Simulation summary

PET-MAD-S 1.6 (machine-learned potential) run on Ba₂IrO₄ (I4/mmm), biaxial ε∥ = -0.5%, (110) plane finished: lowest zone-center optical phonon frequency (negative if imaginary) = 98.34 1/cm
PBEsol+D3 run on ordered GaP₀.₈Sb₀.₂ (Imm2), biaxial ε∥ = +1%, (100) plane finished: V/N = 22.0 Å³/atom
DFT-HSE06 run on RuAl (P4/mmm) (remark: doubtful: it includes the strain energy of another functional's geometry) finished: formation enthalpy = -0.82 eV/atom; vs measured: RuAl (Pm-3m): formation enthalpy -120 kJ/mol
PBEsol+D3(BJ) run on TiSe (P6₃/mmc), +1% [0001] uniaxial strain, lateral dimensions fixed (remark: without LO-TO splitting) finished: ω_max(Γ) = 285 1/cm
DFT-r2SCAN run on AuAg5 (P4/mmm) finished: formation enthalpy = -0.03 eV/atom
HISS run on KRbCrH5 (Pmmm) (remark: not the ground state) finished: calculated band gap = 3.94 eV
DFT-r2SCAN run on ordered MgS₀.₅Se₀.₅ (I4₁/amd), at 2 GPa finished: a = 5.298 Å, c-axis length = 10.58 Å, density ρ = 3.571 g cm⁻³, mean distance to the closest neighbouring atom = 2.584 Å, avg. NN distance at the Mg site (6 neighbors) = 2.648 Å
DFT-HSE06 run on CsRbAu2O4 (Amm2), at 1 GPa finished: V/N = 22.6 Å³/atom
PET-OMat-S (machine-learned potential) run on Ba4SiGeO8 (Pmn21) finished: lowest zone-center optical phonon frequency (negative if imaginary) = 11.09 1/cm
DFT (LDA) run on CsKCu2Cd2S4 (Cmm2) finished: formation enthalpy = -0.80 eV/atom
DFT-HSE06 run on SrCu2In2 (I4/mmm) finished: formation enthalpy = -0.23 eV/atom
AM05+U run on Sc2O2Se (P-3m1) finished: electron band mass = 0.75 m0
DFT-r2SCAN run on BaSrCdSb2 (Cmc21) finished: electron band mass = 0.28 m0
DFT-r2SCAN run on BeZnGe₂As₄ (I4̄) finished: hole effective mass (harmonic mean over directions) = 0.164 m0
PET-MAD-S 1.6 (machine-learned potential) run on HfCdZn4 (P4/mmm) finished: G_VRH = 26.19 GPa, aggregate Young's modulus Y (VRH) = 71.26 GPa, C11 = 110.8 GPa, C12 = 79.43 GPa, C13 = 71.55 GPa, C33 = 102.5 GPa
DFT (LDA) run on ordered AlP₀.₄As₀.₆ (I4̄m2) finished: calculated Eg^dir = 1.480 eV